DFT results

compound  space group  functional  remark  result
ZrPtSn  F-43m  HSE  -  theoretical least direct gap 2.17 eV
InP containing 1×10¹⁵ cadmium atoms per cm³ and subjected to +0.33% strain  -  VASP (r2SCAN)  the next with an even envelope  splitting to the next level 15.2 meV
LaAgSi(10-11)  P-6m2, hexagonal  RPBE  -  barrier to splitting gaseous NH3 in RPBE 0.30 eV; barrier to splitting adsorbed NH3 in RPBE 0.93 eV; transition-state energy for splitting NH3 in RPBE 0.30 eV; adsorption energy of whole NH3 in RPBE -0.63 eV
PaTe2(0001)  P-3m1, trigonal  PET-MAD, on a structure that it relaxed and DFT didn't  -  adsorption energy of CO by a learned potential, which relaxed the structure -0.17 eV